First-principles data

Calculations on a 2D slab of Te2W (biaxially strained in plane by +3%) with GGA-PBEsol (remark: without LO-TO splitting) yield a highest-frequency Γ mode without LO–TO splitting of 243 cm⁻¹.

Calculations on BiO6Sr2Ta (No. 123) with MACE-MPA-0 (machine-learned potential) (remark: without LO-TO splitting) yield a highest-frequency Γ mode without LO–TO splitting of 751 cm⁻¹.